Relaxed structures from a DFT study of Bi on Si's site next to Se on Si's site in Si (Fd-3m)

They can include metastable forms and reference structures, such as a clean host or a free molecule. Learned potentials proposed many of the starting structures, and made any amorphous part.

A periodic cell (BiSeSi254, charge +1), relaxed in HSE06:
256
Lattice="-10.8781 10.8781 10.8781 10.8781 -10.8781 10.8781 10.8781 10.8781 -10.8781" pbc="T T T"
Si 10.877 10.876 -10.873
Si 9.517 9.516 -9.515
Si 8.159 10.877 -8.157
Si 12.235 9.516 -6.8
Si 5.437 5.446 -5.435
Si 8.153 8.161 -5.445
Si 13.594 8.156 -5.443
Si 5.442 10.878 -5.436
Si 5.446 16.294 -5.421
Si 6.802 6.803 -4.08
Si 12.236 6.792 -4.087
Si 4.081 9.521 -4.078
Si 9.509 9.52 -4.09
Si 6.802 12.238 -4.074
Si 4.077 14.947 -4.07
Si 4.088 4.142 -4.017
Si 13.594 5.408 -2.75
Si 5.437 2.723 -2.713
Si 8.155 5.436 -2.722
Si 2.711 5.477 -2.681
Si 5.439 8.16 -2.719
Si 10.859 8.151 -2.743
Si 2.72 10.88 -2.72
Si 8.163 10.877 -2.713
Si 5.436 13.591 -2.714
Si 4.081 1.363 -1.353
Si 6.802 4.078 -1.356
Si 12.236 4.071 -1.366
Si 17.683 4.067 -1.367
Si 14.982 6.744 -1.415
Si 9.516 6.795 -1.364
Si 1.362 9.521 -1.359
Si 6.797 9.52 -1.36
Si 12.236 9.493 -1.396
Si 4.077 12.236 -1.357
Si 6.795 14.956 -1.363
Si 4.077 17.677 -1.359
Si 1.356 20.394 -1.353
Si 20.392 1.357 -1.349
Si 1.362 4.084 -1.349
Si 4.083 6.821 -1.337
Si 13.551 8.037 -0.122
Si 5.438 -0.001 0.003
Si 16.304 0.001 0.013
Si 2.721 2.721 0.005
Si 8.153 2.713 0.002
Si 13.594 2.715 -0.003
Si 19.038 2.716 0.007
Si 0.003 5.438 0.007
Si 5.439 5.439 0.002
Si 10.859 5.416 -0.008
Si 16.325 5.418 -0.008
Si 2.718 8.171 0.013
Si 8.153 8.152 -0.006
Si 10.881 10.834 -0.007
Si 0.004 10.881 -0.003
Si 5.436 10.877 0.001
Si 2.719 13.601 -0.003
Si 8.152 13.601 0.002
Si 0.006 16.322 0.002
Si 5.437 16.317 0
Si 12.236 6.763 1.334
Si 4.073 -1.354 1.36
Si 9.517 -1.357 1.358
Si 14.951 -1.359 1.366
Si 1.365 1.354 1.361
Si 6.796 1.357 1.361
Si 12.235 1.358 1.357
Si 17.676 1.357 1.363
Si -1.341 4.06 1.362
Si 4.081 4.081 1.363
Si 9.509 4.069 1.362
Si 14.962 4.068 1.355
Si 1.362 6.799 1.363
Si 6.797 6.799 1.362
Si -1.349 9.514 1.355
Si 4.078 9.524 1.366
Si 9.495 9.522 1.363
Si 1.36 12.24 1.358
Si 6.792 12.241 1.357
Si -1.35 14.966 1.362
Si 4.076 14.959 1.358
Si 1.362 17.68 1.361
Si 5.426 -2.707 2.721
Si 10.877 -2.714 2.718
Si 16.316 -2.717 2.719
Si 2.719 0 2.722
Si 8.159 0.001 2.719
Si 13.597 0.002 2.72
Si 0.011 2.708 2.722
Si 5.442 2.723 2.72
Si 10.879 2.718 2.717
Si 16.32 2.715 2.723
Si -2.69 5.408 2.722
Si 2.72 5.439 2.721
Si 8.163 5.445 2.719
Si 13.604 5.429 2.713
Si 0.004 8.156 2.723
Si 5.436 8.159 2.718
Si 10.881 8.151 2.676
Si -2.71 10.872 2.713
Si 2.717 10.878 2.72
Si 8.143 10.885 2.726
Si 0.001 13.597 2.717
Si 5.433 13.599 2.718
Si 2.718 16.317 2.719
Si -0.004 19.033 2.72
Si 9.514 -4.069 4.077
Si 14.96 -4.073 4.083
Si 6.798 -1.357 4.077
Si 12.243 -1.359 4.074
Si 17.674 -1.358 4.077
Si -1.357 1.357 4.08
Si 4.081 1.362 4.078
Si 9.521 1.36 4.076
Si 14.959 1.358 4.081
Si -4.073 4.071 4.081
Si 1.362 4.076 4.08
Si 6.802 4.085 4.08
Si 12.241 4.076 4.076
Si -1.352 6.792 4.081
Si 4.077 6.802 4.077
Si 9.527 6.807 4.085
Si 14.982 6.763 4.081
Si -4.044 9.493 4.081
Si 1.36 9.516 4.081
Si 6.792 9.516 4.083
Si -1.357 12.234 4.076
Si 4.078 12.232 4.074
Si 9.494 12.245 4.087
Si 1.359 14.954 4.076
Si 6.788 14.962 4.077
Si -1.366 17.673 4.08
Si 4.076 17.677 4.077
Si 12.097 9.448 4.22
Si 10.87 -5.422 5.447
Si 8.159 -2.713 5.436
Si 13.599 -2.714 5.44
Si 0 -0.002 5.438
Si 5.442 0.003 5.435
Si 10.89 0.002 5.427
Si -2.715 2.714 5.442
Si 2.721 2.719 5.438
Si 8.163 2.723 5.434
Si 13.6 2.718 5.438
Si 0.005 5.434 5.442
Si 5.437 5.444 5.433
Si 10.883 5.438 5.434
Si 2.719 8.155 5.443
Si 8.151 8.16 5.443
Si -5.432 10.834 5.436
Si 0.001 10.876 5.438
Si 5.433 10.876 5.44
Si -2.719 13.592 5.434
Si 2.717 13.586 5.427
Si 8.141 13.605 5.447
Si -0.004 16.312 5.434
Si 5.432 16.316 5.436
Si -2.697 8.151 5.458
Si 10.788 10.889 5.529
Si 9.518 -6.799 6.799
Si 6.805 -4.086 6.786
Si 12.24 -4.069 6.803
Si 4.083 -1.364 6.788
Si 9.538 -1.358 6.779
Si 1.363 1.356 6.796
Si 6.805 1.361 6.791
Si 12.24 1.36 6.796
Si -1.358 4.077 6.801
Si 4.077 4.088 6.789
Si 9.52 4.081 6.797
Si -4.076 6.795 6.801
Si 1.359 6.795 6.805
Si 6.794 6.795 6.798
Si 12.232 6.807 6.79
Si -6.802 9.522 6.822
Si -1.35 9.52 6.808
Si 4.076 9.516 6.8
Si -4.088 12.243 6.79
Si 1.359 12.235 6.796
Si 6.788 12.235 6.803
Si 4.077 14.938 6.779
Si -1.362 14.955 6.797
Si 9.455 9.509 6.861
Si 5.447 -2.728 8.138
Si 2.726 -0.007 8.149
Si 8.189 0.003 8.128
Si 5.446 2.738 8.136
Si 10.87 -8.151 8.176
Si 8.159 -5.44 8.157
Si 10.881 -2.713 8.157
Si 0.005 2.714 8.158
Si 10.883 2.723 8.154
Si -2.717 5.436 8.162
Si 2.72 5.434 8.165
Si 8.161 5.442 8.156
Si 13.598 5.445 8.154
Si -5.433 8.152 8.164
Si 0.006 8.161 8.164
Si 5.437 8.158 8.159
Si 10.874 8.16 8.165
Si -8.166 10.885 8.174
Si -2.726 10.877 8.154
Si 2.718 10.877 8.158
Si 8.12 10.886 8.197
Si -0.004 13.592 8.154
Si 5.432 13.594 8.157
Si 9.53 -4.086 9.512
Si 6.854 -1.385 9.463
Si -1.351 1.365 9.527
Si 4.104 1.361 9.482
Si 9.526 1.361 9.512
Si 1.354 4.07 9.527
Si 6.802 4.081 9.514
Si 12.237 4.085 9.514
Si -1.359 6.803 9.515
Si 4.077 6.8 9.519
Si 9.519 6.795 9.522
Si -4.08 9.52 9.519
Si 1.362 9.52 9.521
Si 6.776 9.514 9.541
Si -1.366 12.238 9.514
Si 4.076 12.235 9.519
Si 5.561 0.046 10.756
Si 8.179 -2.728 10.87
Si 2.763 2.716 10.871
Si 8.181 2.738 10.871
Si -0.004 5.446 10.88
Si 5.445 5.444 10.872
Si -8.158 8.159 10.881
Si -2.72 8.16 10.878
Si 2.72 8.161 10.879
Si 8.158 8.158 10.88
Si -0.004 10.878 10.875
Si 6.853 -4.134 12.214
Si 6.835 1.361 12.212
Si 1.219 1.5 12.168
Si -1.423 4.142 12.229
Si 4.076 4.102 12.241
Si -4.102 6.821 12.234
Si 1.356 6.805 12.235
Si 6.798 6.8 12.24
Bi 3.933 -1.214 12.383
Si 5.56 -2.841 13.644
Si 5.446 2.716 13.554
Si -0.09 2.809 13.608
Si 8.152 5.434 13.597
Si -2.758 5.477 13.605
Si 2.713 5.455 13.604
Se 2.064 0.655 14.253
Si 1.352 4.103 14.965
Si 6.79 4.07 14.963
Si 4.149 1.5 15.098
Si 2.763 -2.727 16.314
Si 2.709 2.809 16.407
Si 1.352 1.367 17.701

A periodic cell (BiSeSi254, charge +1), relaxed in DD-r2SCAN (8.5% exact exchange):
256
Lattice="-10.8755 10.8755 10.8755 10.8755 -10.8755 10.8755 10.8755 10.8755 -10.8755" pbc="T T T"
Si 10.874 10.874 -10.87
Si 9.514 9.514 -9.513
Si 8.157 10.875 -8.155
Si 14.95 6.798 -6.8
Si 12.232 9.514 -6.798
Si 5.436 5.445 -5.434
Si 8.151 8.159 -5.444
Si 13.591 8.154 -5.442
Si 5.441 10.876 -5.434
Si 5.445 16.29 -5.419
Si 6.8 6.801 -4.079
Si 12.233 6.79 -4.086
Si 4.08 9.519 -4.077
Si 9.507 9.518 -4.089
Si 6.801 12.236 -4.073
Si 4.076 14.943 -4.069
Si 4.088 4.141 -4.015
Si 13.591 5.406 -2.751
Si 5.436 2.723 -2.712
Si 8.153 5.435 -2.721
Si 2.711 5.476 -2.68
Si 10.857 8.149 -2.742
Si 5.438 8.159 -2.718
Si 2.719 10.877 -2.719
Si 8.161 10.874 -2.713
Si 5.435 13.588 -2.714
Si 4.08 1.363 -1.353
Si 14.95 1.357 -1.359
Si 6.8 4.077 -1.355
Si 12.233 4.07 -1.366
Si 17.679 4.066 -1.366
Si 14.977 6.741 -1.416
Si 9.513 6.793 -1.363
Si 1.362 9.519 -1.359
Si 6.796 9.518 -1.359
Si 12.232 9.491 -1.396
Si 4.076 12.233 -1.356
Si 6.793 14.953 -1.363
Si 1.356 20.389 -1.353
Si 20.386 1.357 -1.348
Si 1.361 4.083 -1.348
Si 4.082 6.82 -1.337
Si 13.545 8.03 -0.126
Si 5.436 -0.001 0.003
Si 16.3 0.001 0.013
Si 2.72 2.72 0.005
Si 8.151 2.713 0.002
Si 13.591 2.715 -0.003
Si 19.033 2.716 0.007
Si 0.003 5.437 0.007
Si 5.438 5.438 0.002
Si 10.857 5.415 -0.007
Si 16.321 5.417 -0.008
Si 2.717 8.169 0.013
Si 8.151 8.151 -0.005
Si 10.879 10.834 -0.007
Si 0.004 10.879 -0.003
Si 5.435 10.875 0.001
Si 2.718 13.598 -0.003
Si 8.149 13.598 0.001
Si 0.006 16.318 0.002
Si 5.435 16.314 0
Si 12.232 6.761 1.334
Si 4.072 -1.354 1.36
Si 9.514 -1.356 1.358
Si 14.947 -1.359 1.366
Si 1.365 1.353 1.36
Si 6.794 1.357 1.361
Si 12.232 1.358 1.357
Si 17.672 1.357 1.363
Si -1.339 4.058 1.362
Si 4.08 4.08 1.363
Si 9.507 4.068 1.361
Si 14.958 4.067 1.355
Si 1.362 6.798 1.363
Si 6.796 6.798 1.362
Si -1.349 9.511 1.355
Si 4.078 9.522 1.365
Si 9.494 9.52 1.363
Si 1.36 12.237 1.357
Si 6.79 12.238 1.357
Si -1.349 14.963 1.361
Si 4.075 14.955 1.358
Si 1.361 17.676 1.361
Si 5.425 -2.706 2.72
Si 10.874 -2.714 2.717
Si 16.312 -2.716 2.718
Si 2.719 0 2.721
Si 8.157 0.002 2.718
Si 13.594 0.002 2.719
Si 0.012 2.706 2.722
Si 5.441 2.722 2.719
Si 10.876 2.718 2.717
Si 16.316 2.715 2.722
Si -2.687 5.406 2.721
Si 2.719 5.437 2.721
Si 8.161 5.444 2.718
Si 13.6 5.428 2.712
Si 10.879 8.15 2.677
Si 0.004 8.154 2.722
Si 5.435 8.158 2.718
Si -2.71 10.869 2.712
Si 2.716 10.875 2.719
Si 8.141 10.882 2.726
Si 0.001 13.594 2.717
Si 5.432 13.596 2.717
Si 2.717 16.313 2.718
Si -0.004 19.029 2.719
Si 9.511 -4.067 4.076
Si 14.956 -4.072 4.082
Si 6.796 -1.356 4.076
Si 12.241 -1.359 4.072
Si 17.669 -1.358 4.076
Si -1.357 1.356 4.079
Si 4.08 1.361 4.077
Si 9.519 1.36 4.075
Si 14.956 1.358 4.081
Si -4.072 4.07 4.08
Si 1.362 4.075 4.079
Si 6.801 4.084 4.079
Si 12.238 4.076 4.075
Si -1.352 6.79 4.08
Si 4.076 6.8 4.076
Si 9.524 6.805 4.084
Si 14.978 6.761 4.081
Si -4.042 9.491 4.081
Si 1.36 9.514 4.081
Si 6.79 9.514 4.082
Si -1.357 12.231 4.075
Si 4.077 12.229 4.072
Si 9.489 12.244 4.087
Si 1.359 14.951 4.075
Si 6.785 14.959 4.076
Si -1.365 17.669 4.079
Si 12.091 9.446 4.222
Si 10.867 -5.419 5.446
Si 8.157 -2.712 5.435
Si 13.596 -2.714 5.439
Si 0 -0.002 5.437
Si 5.44 0.003 5.434
Si 10.888 0.002 5.425
Si -2.714 2.713 5.441
Si 2.721 2.718 5.437
Si 8.161 2.722 5.432
Si 13.596 2.718 5.437
Si 0.005 5.433 5.441
Si 5.435 5.443 5.432
Si 10.88 5.437 5.433
Si 2.718 8.153 5.441
Si 8.149 8.158 5.442
Si -5.431 10.834 5.434
Si 0.001 10.873 5.437
Si 5.432 10.874 5.439
Si -2.718 13.589 5.433
Si 2.716 13.582 5.425
Si 8.138 13.603 5.446
Si -0.004 16.308 5.432
Si 5.43 16.312 5.435
Si -2.696 8.149 5.456
Si 10.783 10.887 5.53
Si 9.515 -6.796 6.798
Si 6.804 -4.085 6.785
Si 12.237 -4.067 6.802
Si 4.083 -1.364 6.786
Si 9.536 -1.357 6.777
Si 1.362 1.356 6.795
Si 6.804 1.361 6.789
Si 12.238 1.36 6.794
Si -1.358 4.076 6.799
Si 4.076 4.087 6.787
Si 9.518 4.08 6.795
Si -4.075 6.793 6.8
Si 1.358 6.793 6.803
Si 6.793 6.794 6.796
Si 12.229 6.805 6.789
Si -6.801 9.52 6.819
Si -1.349 9.518 6.806
Si 4.075 9.514 6.799
Si -4.087 12.24 6.789
Si 1.359 12.232 6.794
Si 6.785 12.233 6.802
Si 4.076 14.933 6.777
Si -1.362 14.952 6.795
Si 9.453 9.506 6.86
Si 5.445 -2.727 8.136
Si 2.725 -0.007 8.147
Si 8.188 0.002 8.125
Si 5.445 2.737 8.134
Si 10.867 -8.148 8.175
Si 8.157 -5.439 8.156
Si 10.878 -2.712 8.156
Si 0.005 2.714 8.156
Si 10.881 2.722 8.152
Si -2.717 5.435 8.16
Si 2.72 5.433 8.163
Si 8.159 5.441 8.154
Si 13.595 5.444 8.152
Si -5.433 8.151 8.161
Si 0.006 8.159 8.162
Si 5.435 8.156 8.157
Si 10.871 8.158 8.164
Si -8.164 10.882 8.172
Si -2.726 10.874 8.152
Si 2.717 10.875 8.156
Si 8.118 10.883 8.195
Si -0.004 13.589 8.152
Si 5.43 13.591 8.156
Si 9.528 -4.085 9.509
Si 6.853 -1.383 9.46
Si -1.351 1.365 9.524
Si 4.103 1.362 9.48
Si 9.523 1.361 9.509
Si 1.354 4.07 9.524
Si 6.801 4.08 9.512
Si 12.234 4.084 9.512
Si -6.8 6.798 9.517
Si -1.359 6.801 9.513
Si 4.076 6.798 9.517
Si 9.517 6.794 9.52
Si -4.079 9.518 9.517
Si 1.361 9.518 9.519
Si 6.774 9.512 9.539
Si -1.365 12.236 9.512
Si 5.564 0.049 10.749
Si 8.177 -2.727 10.867
Si 2.76 2.715 10.869
Si 8.179 2.737 10.868
Si -0.004 5.445 10.877
Si 5.443 5.442 10.87
Si -8.156 8.158 10.878
Si -2.72 8.159 10.875
Si 2.719 8.159 10.877
Si 8.156 8.156 10.878
Si -0.004 10.876 10.872
Si 6.853 -4.135 12.211
Si 6.833 1.362 12.21
Si 1.216 1.503 12.165
Si -1.423 4.141 12.225
Si 4.074 4.1 12.239
Si -4.101 6.82 12.231
Si 1.356 6.804 12.233
Si 6.796 6.798 12.237
Bi 3.941 -1.223 12.372
Si 5.564 -2.845 13.643
Si 5.444 2.715 13.553
Si -0.092 2.81 13.606
Si 8.15 5.433 13.593
Si -2.758 5.476 13.602
Si 2.712 5.453 13.601
Se 2.079 0.639 14.234
Si 1.35 4.105 14.963
Si 6.789 4.07 14.959
Si 4.148 1.503 15.097
Si 2.76 -2.726 16.309
Si 2.707 2.81 16.405
Si 1.35 1.368 17.7

A periodic cell (BiSeSi254, charge +1), relaxed in r2SCAN:
256
Lattice="-10.8885 10.8885 10.8885 10.8885 -10.8885 10.8885 10.8885 10.8885 -10.8885" pbc="T T T"
Si 10.887 10.886 -10.883
Si 9.525 9.525 -9.524
Si 8.166 10.888 -8.165
Si 14.968 6.806 -6.808
Si 12.247 9.525 -6.806
Si 8.161 8.169 -5.451
Si 5.443 5.452 -5.44
Si 13.607 8.163 -5.448
Si 5.447 10.889 -5.441
Si 5.451 16.309 -5.425
Si 6.809 6.81 -4.084
Si 12.248 6.798 -4.091
Si 4.085 9.53 -4.082
Si 9.518 9.529 -4.094
Si 6.809 12.25 -4.078
Si 4.081 14.961 -4.074
Si 4.093 4.146 -4.02
Si 13.608 5.412 -2.754
Si 5.443 2.726 -2.714
Si 8.163 5.442 -2.725
Si 2.714 5.483 -2.684
Si 5.444 8.169 -2.722
Si 10.869 8.159 -2.746
Si 2.723 10.89 -2.722
Si 8.17 10.887 -2.717
Si 5.442 13.604 -2.717
Si 4.085 1.364 -1.354
Si 14.968 1.358 -1.36
Si 6.809 4.082 -1.357
Si 12.248 4.075 -1.368
Si 17.7 4.071 -1.368
Si 14.994 6.749 -1.417
Si 9.525 6.802 -1.365
Si 1.363 9.531 -1.36
Si 6.804 9.529 -1.36
Si 12.246 9.502 -1.398
Si 4.081 12.247 -1.358
Si 6.8 14.971 -1.365
Si 1.357 20.413 -1.354
Si 20.41 1.359 -1.349
Si 1.363 4.088 -1.349
Si 4.087 6.828 -1.338
Si 13.559 8.04 -0.127
Si 5.443 -0.001 0.003
Si 16.32 0.001 0.012
Si 2.724 2.723 0.005
Si 8.161 2.716 0.002
Si 13.607 2.718 -0.003
Si 19.055 2.719 0.007
Si 0.003 5.443 0.007
Si 5.444 5.445 0.002
Si 10.869 5.421 -0.008
Si 16.34 5.424 -0.008
Si 2.721 8.179 0.012
Si 8.161 8.161 -0.005
Si 10.891 10.847 -0.008
Si 0.004 10.892 -0.003
Si 5.441 10.887 0.001
Si 2.721 13.614 -0.003
Si 8.158 13.615 0.001
Si 0.006 16.338 0.002
Si 5.442 16.333 0
Si 12.246 6.768 1.336
Si 4.077 -1.355 1.361
Si 9.525 -1.358 1.359
Si 14.965 -1.361 1.367
Si 1.367 1.355 1.362
Si 6.802 1.359 1.363
Si 12.247 1.36 1.359
Si 17.693 1.358 1.364
Si -1.341 4.062 1.363
Si 4.085 4.085 1.364
Si 9.518 4.072 1.363
Si 14.976 4.072 1.357
Si 1.363 6.806 1.364
Si 6.804 6.806 1.363
Si -1.35 9.523 1.357
Si 4.082 9.533 1.367
Si 9.506 9.531 1.365
Si 1.362 12.251 1.359
Si 6.798 12.253 1.359
Si -1.351 14.981 1.363
Si 4.08 14.973 1.359
Si 1.363 17.697 1.363
Si 5.431 -2.71 2.723
Si 10.887 -2.717 2.72
Si 16.331 -2.72 2.721
Si 2.722 0 2.724
Si 8.166 0.001 2.721
Si 13.61 0.002 2.722
Si 0.012 2.709 2.725
Si 5.447 2.725 2.722
Si 10.889 2.721 2.72
Si 16.335 2.718 2.725
Si -2.691 5.412 2.724
Si 2.723 5.444 2.724
Si 8.17 5.45 2.721
Si 13.617 5.434 2.716
Si 0.004 8.163 2.725
Si 5.441 8.167 2.721
Si 10.891 8.158 2.681
Si -2.713 10.882 2.716
Si 2.72 10.888 2.722
Si 8.151 10.895 2.729
Si 0.001 13.61 2.72
Si 5.438 13.612 2.72
Si 2.72 16.332 2.721
Si -0.003 19.051 2.722
Si 9.522 -4.072 4.081
Si 14.974 -4.077 4.087
Si 6.804 -1.358 4.081
Si 12.255 -1.36 4.077
Si 17.69 -1.36 4.081
Si -1.358 1.358 4.083
Si 4.085 1.363 4.082
Si 9.53 1.361 4.08
Si 14.973 1.36 4.085
Si -4.077 4.075 4.084
Si 1.364 4.08 4.083
Si 6.809 4.088 4.084
Si 12.253 4.08 4.08
Si -1.354 6.798 4.084
Si 4.081 6.808 4.081
Si 9.534 6.812 4.089
Si 14.996 6.768 4.086
Si -4.047 9.502 4.086
Si 1.362 9.525 4.085
Si 6.798 9.525 4.087
Si -1.359 12.246 4.08
Si 4.082 12.243 4.077
Si 9.5 12.259 4.092
Si -4.09 14.964 4.089
Si 1.36 14.968 4.08
Si 6.793 14.977 4.081
Si -1.367 17.69 4.084
Si 12.104 9.453 4.229
Si 8.167 -2.715 5.441
Si 13.612 -2.717 5.446
Si 0 -0.002 5.443
Si 5.447 0.003 5.44
Si 10.901 0.002 5.432
Si -2.718 2.717 5.447
Si 2.724 2.721 5.443
Si 8.171 2.725 5.439
Si 13.612 2.721 5.444
Si 0.005 5.439 5.447
Si 5.442 5.449 5.438
Si 10.893 5.443 5.439
Si 2.721 8.163 5.447
Si 8.158 8.167 5.448
Si -5.436 10.847 5.441
Si 0.001 10.886 5.444
Si 5.438 10.886 5.446
Si -2.721 13.606 5.439
Si 2.719 13.598 5.432
Si -0.003 16.328 5.439
Si 5.437 16.332 5.441
Si 10.879 -5.425 5.453
Si -2.699 8.159 5.463
Si 10.797 10.901 5.536
Si 8.147 13.619 5.453
Si 9.526 -6.804 6.806
Si 6.811 -4.09 6.793
Si 12.251 -4.072 6.811
Si 4.087 -1.366 6.794
Si 9.548 -1.359 6.785
Si 1.364 1.358 6.803
Si 6.812 1.362 6.798
Si 12.252 1.361 6.802
Si -1.36 4.081 6.807
Si 4.081 4.092 6.795
Si 9.529 4.084 6.804
Si -4.08 6.802 6.807
Si 1.36 6.801 6.81
Si 6.8 6.802 6.805
Si 12.243 6.812 6.798
Si -6.81 9.531 6.827
Si -1.351 9.529 6.814
Si 4.08 9.525 6.807
Si 1.36 12.246 6.802
Si 6.793 12.247 6.811
Si -4.09 12.255 6.798
Si -1.363 14.97 6.804
Si 4.08 14.951 6.785
Si 9.464 9.517 6.868
Si 5.452 -2.73 8.146
Si 8.198 0.002 8.135
Si 5.451 2.741 8.143
Si 10.879 -8.158 8.185
Si 8.167 -5.445 8.166
Si 10.891 -2.715 8.166
Si 2.728 -0.007 8.157
Si 0.004 2.717 8.165
Si 10.893 2.725 8.161
Si -2.72 5.442 8.17
Si 2.723 5.44 8.172
Si 8.169 5.447 8.164
Si 13.612 5.45 8.162
Si -5.439 8.161 8.171
Si 0.006 8.169 8.172
Si 5.442 8.166 8.167
Si 10.884 8.167 8.174
Si -8.173 10.895 8.182
Si -2.728 10.887 8.162
Si 2.72 10.888 8.166
Si 8.128 10.896 8.205
Si -0.003 13.605 8.161
Si 5.437 13.607 8.166
Si 9.539 -4.09 9.521
Si 6.861 -1.384 9.472
Si -1.354 1.367 9.534
Si 4.108 1.364 9.49
Si 9.535 1.362 9.521
Si 1.355 4.076 9.534
Si 6.809 4.085 9.524
Si 12.248 4.088 9.524
Si -6.808 6.806 9.528
Si -1.361 6.81 9.524
Si 4.081 6.806 9.528
Si 9.528 6.802 9.532
Si -4.084 9.529 9.528
Si 1.363 9.529 9.53
Si 6.782 9.523 9.55
Si -1.367 12.25 9.524
Si 5.571 0.051 10.762
Si 8.186 -2.73 10.881
Si 2.763 2.719 10.88
Si 8.189 2.741 10.881
Si 5.449 5.449 10.883
Si -0.004 5.452 10.89
Si -8.166 8.167 10.891
Si -2.723 8.168 10.888
Si 2.723 8.169 10.89
Si 8.165 8.166 10.891
Si -0.003 10.889 10.885
Si 6.861 -4.139 12.226
Si 6.842 1.364 12.225
Si 1.215 1.507 12.176
Si -1.424 4.146 12.239
Si -4.106 6.828 12.245
Si 1.357 6.812 12.247
Si 4.079 4.104 12.253
Si 6.804 6.806 12.252
Bi 3.941 -1.219 12.391
Si 5.452 2.719 13.57
Si -0.092 2.814 13.623
Si 8.16 5.44 13.609
Si -2.761 5.483 13.618
Si 2.715 5.459 13.617
Si 5.571 -2.849 13.662
Se 2.081 0.64 14.251
Si 1.352 4.11 14.981
Si 4.157 1.507 15.117
Si 2.763 -2.73 16.33
Si 2.71 2.814 16.424
Si 1.352 1.37 17.721
